Simulation summary

| crystal | system | functional | remark | result |
|---|---|---|---|---|
| the reactant complex of the gas-phase abstraction Ru(chd)(CO)3 + Br → Ru(cyclo[CH2CHCHCHCHCH])(CO)3 + HBr | doublet; chd: 1,3-cyclohexadiene | PBE0-D3(BJ)//ωB97X-D3(BJ) (ωB97X-V for some structures) | not checked against measurements | 298 K enthalpy referenced to the isolated reactants -94.4 kJ/mol |
| amorphous ternary oxide containing indium and gallium in a mole ratio of 1 to 1 | O atom (neighbours In at 2.07 Å (which has 6 O), In at 2.16 Å (6 O), In at 2.19 Å (5 O), In at 2.21 Å (5 O)), undefected host, quenched structure no. 7 | HSE06 ΔSCF on r2SCAN geometries | not checked against measurements; a learned potential made the glass | O 1s binding energy relative to the average for oxygen in the defect-free film 0.20 eV |